Crystal; Case; Method; Remark; Reaction energy per added molecule (from 0 to 0.9 per nm²) [eV]; Reaction energy per added molecule (from 0.9 to 1.8 per nm²) [eV]; Reaction energy per added molecule (from 1.8 to 2.7 per nm²) [eV]; Reaction energy per added molecule (from 2.7 to 3.6 per nm²) [eV]
a-Al₂O₃ with an OH site density of 7.2 sites/nm²; inhibitor layer of (diethylamino)trimethylsilane (bound by SiMe3(NEt2) + H* → SiC3H9* + C4H11N), slab cell with a surface area of 1.11 nm²; rev-vdW-DF2//r²SCAN+rVV10; "r2SCAN+rVV10 missed its lab check on layers' densities and losses; one patch of a glass that a learned potential made; the slab has a lower form; this layer may not form"; -1.04; -1.05; -0.89; -0.20